Calculated properties

1. bilayer of α-In2Se3 (fourfold side down) sliding from AbBcA BcCaB to AbBcA CaAbC stacking, stacking listed bottom to top, anions in uppercase: rev-vdW-DF2 (remark: not checked against measurements; rough, as the gap is nearly or fully closed; a layer's own planes slip at some shifts, so it may keep its form only by symmetry) change in the electrostatic potential jump, upper minus lower vacuum 17.9 mV, switchable 2D polarisation (half the magnitude of the change in vertical dipole per unit area) 0.079 pC/m